Q: What does PW91 give for the (110) surface plane of zinc blende HgTe (4.6 Å film) (remark: doubtful: it includes the strain energy of another functional's geometry)?
A: The E_surf is 0.07 J m⁻².